Computed values

Task: estimate the r²SCAN ΔSCF result for Hg on Sn's site in rutile SnO2 (P42/mnm) (charge -2, atom: Sn with 6 O at 1.98 to 2.09 Å, 3.2 Å from the defect) (remark: such values missed their lab check, which had only other elements).
Answer: Sn 3d core-level shift (CLS) referenced to the ideal bulk crystal -1.06 eV, initial-state component of the tin 3d XPS chemical shift, referenced to the defect-free host -1.06 eV and ΔE$_{B}$(Sn 3d) due to final-state effects (vs. the pristine host) 0.00 eV